Formula  Symmetry  Case  Functional  Result
CuAlTi2  No. 123  -  N12  lowest optical phonon at the zone centre (negative if imaginary) 173.8 cm⁻¹
K2NaF3  No. 139  -  LDA  lowest optical phonon at the zone centre (negative if imaginary) 75.77 cm⁻¹
Ga2Rb2SiGe  No. 187  (0001) biaxial strain, ε = +1%  HSE06  lowest optical phonon at the zone centre (negative if imaginary) 42.10 cm⁻¹
In3Ti  No. 139  -  HSE06  lowest optical phonon at the zone centre (negative if imaginary) 80.07 cm⁻¹
BaRuSb  P4/nmm  -  MACE-MPA-0 (machine-learned potential)  lowest optical phonon at the zone centre (negative if imaginary) 75.78 cm⁻¹
GaInNa2S4  No. 82  -  PBEsol  lowest optical phonon at the zone centre (negative if imaginary) 81.70 cm⁻¹; mean electronic relative permittivity 4.676; long-wavelength refractive index (mean over directions) 2.163; birefringence (extraordinary less ordinary index) 0.012
La6SbPSe4  No. 12  -  PET-OMat-S (machine-learned potential)  lowest optical phonon at the zone centre (negative if imaginary) 72.23 cm⁻¹
GaInCd2Ag4  No. 65  -  HSE06  lowest optical phonon at the zone centre (negative if imaginary) 37.32 cm⁻¹